ScRuSbO6 (P42nm) by r²SCAN => bulk modulus 218 GPa
Y2SeS (R-3m) by r²SCAN => bulk modulus 88 GPa